According to r2SCAN+rVV10, HCl precursor or reactant on an unpassivated monoclinic ZrO2(001) surface (coverage 0.93 per nm², reacted: split into Cl (on Zr) and H (on O), 1 Cl-H bond opened) (remark: the surface is metastable, as it has a lower form) has a shortest bond length between an Cl atom of the adsorbate and an Zr atom of the surface of 2.45 Å, a shortest bond length between an H atom of the adsorbate and an O atom of the surface of 0.96 Å and a min. d(H···Cl), H-bond with surface O-H as the donor of 2.41 Å.